Calculated properties

When Cr1 N3 Ra2 (space group P-1) is calculated with r2SCAN, the average Bader volume per Ra atom is 28.1 Å³, the average Bader volume per Cr atom is 8.4 Å³ and the average Bader volume per N atom is 17.1 Å³. When Cr1 P2 Rb1 S3 Se4 (space group C2) is calculated with r2SCAN+rVV10, the average Bader volume per Rb atom is 29.2 Å³, the average Bader volume per Cr atom is 10.5 Å³, the average Bader volume per P atom is 12.8 Å³, the average Bader volume per Se atom is 32.3 Å³ and the average Bader volume per S atom is 29.0 Å³. When C4H16N10O6Se (space group P-1) is calculated with r2SCAN+rVV10, the average Bader volume per C atom is 4.4 Å³, the average Bader volume per H atom is 2.4 Å³, the average Bader volume per O atom is 18.1 Å³, the average Bader volume per N atom is 15.2 Å³ and the average Bader volume per Se atom is 8.4 Å³. When Ca1 O6 Pb2 W1 (space group P2_1/c) is calculated with r2SCAN, the average Bader volume per Ca atom is 11.2 Å³, the average Bader volume per Pb atom is 20.4 Å³, the average Bader volume per W atom is 8.6 Å³ and the average Bader volume per O atom is 13.5 Å³. We ran r2SCAN on La2Cu7In3 (space group P2/m) and found that its average Bader volume per La atom is 22.6 Å³, its average Bader volume per Cu atom is 15.6 Å³ and its average Bader volume per In atom is 21.9 Å³. When V4AlC3 MAX phase is calculated with r2SCAN, the average Bader volume per V atom is 8.8 Å³, the average Bader volume per Al atom is 16.9 Å³ and the average Bader volume per C atom is 10.4 Å³. When CrGeS3 (space group P21/m) is calculated with r2SCAN+rVV10, the average Bader volume per Cr atom is 9.6 Å³, the average Bader volume per Ge atom is 13.2 Å³ and the average Bader volume per S atom is 23.7 Å³. When Ir3 Ni1 (space group Cmmm) is calculated with r2SCAN, the average Bader volume per Ni atom is 9.8 Å³ and the average Bader volume per Ir atom is 14.9 Å³.